{"compound": "RbInS2", "space_group": "R-3m", "method": "DFT-r2SCAN", "hole mass (harmonic mean over directions) [m_e]": 0.715}
{"compound": "Rb₂ZnO₂", "space_group": "I4/mmm, no. 139", "method": "DD-r2SCANH", "computed band gap [eV]": 5.01}
{"compound": "La₂InN", "space_group": "P6₃/mmc, no. 194", "method": "DFT-PBEsol", "lowest optical phonon at the zone centre (negative if imaginary) [cm⁻¹]": 23.88}
{"compound": "Zr₃C₂", "space_group": "R-3m, no. 166", "method": "DFT-PBEsol", "resistivity times mean free path, ρλ (along c) [10⁻¹⁶ Ω m²]": 43.72}
{"compound": "Ti₆SiSn₂", "space_group": "P-62m, no. 189", "method": "DFT-PBEsol", "bulk modulus [GPa]": 124}
{"compound": "CaScSeS", "space_group": "R3m", "method": "PET-MAD-S 1.6 (machine-learned potential)", "energy of formation [eV per atom]": -2.12}
{"compound": "Nb₂W₂C₃", "space_group": "R3m, no. 160", "method": "r2SCAN+rVV10+SOC", "computed band gap [eV]": 0.00}
{"compound": "CaMgSe2", "space_group": "R-3m", "method": "PET-OMat-S+D3(BJ) (machine-learned potential)", "volume [Å³ per atom]": 22.5}